Simulation summary

Zn$_2$STe [P3m1] by PBEsol on HSE06 bands+SOC => μ$_h$ in the basal plane at 300 K 215.0 cm²/Vs, hole mobility μ$_h$ along [001] at 300 K 29.59 cm²/Vs, average μ$_h$ in the strain plane at 300 K 215.0 cm²/Vs, p-type carrier mobility at 300 K, perpendicular to the plane of applied strain 29.59 cm²/Vs
ScInN2 [R3m] by PBEsol on HSE06 bands+SOC => μ$_h$ in the basal plane at 300 K 35.52 cm²/Vs, hole mobility μ$_h$ along [001] at 300 K 4.718 cm²/Vs, average μ$_h$ in the strain plane at 300 K 35.52 cm²/Vs, p-type carrier mobility at 300 K, perpendicular to the plane of applied strain 4.718 cm²/Vs